First-principles data

additional He atom in a-Ta4N5, average over structural models, each at its lowest-energy site / r2SCAN meta-GGA (remark: a learned potential made the glass) / distance from He to the nearest host atom: 2.37 Å / coordination number of He: 11.3